Si₇C₃Ge₄ [Imm2] by PET-OMAD-S (machine-learned potential) → bulk modulus 118 GPa
InGaPAs [R3m], neutral V_As, +1.5% biaxial epitaxial strain on (0001) (ordered-phase indexing), 28-atom simulation cell by LDA → mean outward shift of the defect site's first shell of neighbours -0.265 Å, largest shift of a host atom 0.521 Å